osbornite (titanium mononitride), +2.4% isotropic strain within the (111) plane | MEAM (force field) | strain energy 15.78 meV/atom | average in-plane normal stress (+ tensile, − compressive) 10.24 GPa